Simulation summary

Task: estimate the DFT (r2SCAN) result for Al7MgCu24S32 [Cmm2, orthorhombic].
Answer: volume 18.0 Å³ per atom

Q: What does HSE06+D3 give for MnZn2O3 [Cmc2_1, orthorhombic]?
A: The volume is 12.1 Å³ per atom.

Q: What does HSEsol give for CuPb4Se4Cl [P3m1, trigonal]?
A: The volume is 26.8 Å³ per atom.

Q: What does vdW-DF-cx give for PdBiSbO6 [P312, trigonal]?
A: The volume is 13.2 Å³ per atom.

Q: What does DFT (r2SCAN) give for SnSr3S4 [Pm-3m, cubic]?
A: The volume is 26.9 Å³ per atom.

Task: estimate the DFT (r2SCAN) result for Be5Ti4Si3 [Pm, monoclinic].
Answer: volume 12.0 Å³ per atom

Q: What does DFT (r2SCAN) give for TiPt5Hg2 [P4/mmm]?
A: The volume is 16.4 Å³ per atom.

Task: estimate the DFT (r2SCAN) result for Ta2BaSi4O14 [Pc, monoclinic].
Answer: volume 14.6 Å³ per atom